| Crystal | Symmetry | Functional | Result |
|---|---|---|---|
| Cd2CsI5 | P2_1/m, monoclinic | r²SCAN+rVV10 | computed minimum direct band gap 2.58 eV |
| MoTaN | P4/nmm, tetragonal | GGA-PBEsol | e-ph-limited resistivity at 300 K, minimised over current direction 8.09 micro-ohm cm; ratio of the largest to the smallest principal resistivity 6.03; electron-phonon resistivity at 77 K in the Ziman approximation 1.55 micro-ohm cm; phonon-limited TCR at 300 K 0.386 % per K; Drude scattering time τ at 300 K 13.6 fs; plasma frequency (PBEsol) 5.68 eV |